DFT results

crystal  space group  system  functional  average nearest-neighbor distance ⟨d_NN⟩ [angstrom]  slab thickness between the outermost nuclei [angstrom]  shortest interatomic distance [angstrom]
TaIrNiZn  I-4m2  (100) surface, 7.8 Å film  r2SCAN  2.585  6.282  2.507
(010) SnPtSc2 surface  P21/m, monoclinic  film thickness 6.6 Å  r2SCAN  2.765  5.004  2.605